Computed values

[LDA] cubic perovskite calcium titanium trioxide (remark: without LO-TO splitting): ω_max(Γ) = 624 cm^-1